Formula & Case & Method & Remark & Molecular adsorption energy (negative if bound) [eV] \\
\hline
amorphous SiO2 with 4.1 OH per nm² & tetrakis(dimethylamido)molybdenum adsorbed on a full inhibitor layer of bis(dimethylamino)dimethylsilane (bound by SiMe2(NMe2)2 + H* → SiC4H12N* + C2H7N; 2.1 per nm²), 1.45 nm² cell & r2SCAN+rVV10 & not checked against measurements; one patch of a glass that a learned potential made; the slab has a lower form & -0.65 \\